Calculated properties

At the EAM (force field) level, orthorhombic Ta-W-Ti compound TaW2Ti [#47] shows a lowest optical-branch frequency at the BZ center (negative for an imaginary mode) of 96.68 1/cm.

According to MACE-MPA-0 (machine-learned potential), Fe3Co4Ni5 [P2/m] has a lowest optical-branch frequency at the BZ center (negative for an imaginary mode) of 102.9 1/cm.

At the r2SCAN level, trigonal In3P2As [#156] shows a lowest optical-branch frequency at the BZ center (negative for an imaginary mode) of 44.71 1/cm.

According to PET-OMAD-S+D3(BJ) (machine-learned potential), monoclinic lithium indium tungstate [#3] has a lowest optical-branch frequency at the BZ center (negative for an imaginary mode) of 84.70 1/cm.

At the MACE-MPA-0 (machine-learned potential) level, orthorhombic KScZr2O6 (potassium scandium zirconium oxide) [#38] shows a lowest optical-branch frequency at the BZ center (negative for an imaginary mode) of 59.55 1/cm.

According to PBE+D3(BJ), rhombohedral ordered In0.5Ga0.5Se [#160] ((0001) in-plane biaxial strain of -2.4%) has a lowest optical-branch frequency at the BZ center (negative for an imaginary mode) of 46.59 1/cm.

According to rigid-ion Morse (force field), SnSiO4 [Cmmm] has a lowest optical-branch frequency at the BZ center (negative for an imaginary mode) of -217.5 1/cm.

According to revPBE+D3(BJ), anatase-type tin dioxide ((001) in-plane biaxial strain of -1.2%) has a lowest optical-branch frequency at the BZ center (negative for an imaginary mode) of 142.4 1/cm, an ε_∞ (isotropic average) of 4.180 and a long-wavelength index of refraction (isotropic average) of 2.045. Experiment gives unstrained SnO2 (P42/mnm) a refractive index of 2 (mean index). Experiment gives unstrained SnO2 (rutile, P42/mnm) an electronic permittivity of 3.9.

At the Stillinger-Weber (force field) level, CdZn2STe2 [Cm] shows a lowest optical-branch frequency at the BZ center (negative for an imaginary mode) of 72.66 1/cm.

According to PBE, LaYAl2O6 [I-42m] has a lowest optical-branch frequency at the BZ center (negative for an imaginary mode) of -130.6 1/cm.

At the PBE level, trigonal ordered Mg0.25Zn0.75O [#156] ((0001) in-plane biaxial strain of +1.2%) shows a lowest optical-branch frequency at the BZ center (negative for an imaginary mode) of 73.22 1/cm.

At the PET-OMat-S (machine-learned potential) level, orthorhombic Y-Hf-Co compound YHfCo11 [#44] shows a lowest optical-branch frequency at the BZ center (negative for an imaginary mode) of 83.72 1/cm.

According to SevenNet-0 (machine-learned potential), rhombohedral Au-Ni-Sn compound Au2NiSn3 [#167] has a lowest optical-branch frequency at the BZ center (negative for an imaginary mode) of 26.42 1/cm.

According to r2SCAN, orthorhombic Nb-Cu-Al compound Nb2CuAl [#47] ((001) in-plane biaxial strain of -1%) has a lowest optical-branch frequency at the BZ center (negative for an imaginary mode) of 119.7 1/cm.

According to PET-OMat-S (machine-learned potential), TaNbRu2 [P4/mmm] (-3.6% biaxial strain in the (001) plane, other dimensions held) has a lowest optical-branch frequency at the BZ center (negative for an imaginary mode) of 114.9 1/cm.

According to vdW-DF-cx, hexagonal ZrMoN2 (zirconium molybdenum nitride) [#187] ((0001) in-plane biaxial strain of -0.5%) has a lowest optical-branch frequency at the BZ center (negative for an imaginary mode) of 108.2 1/cm.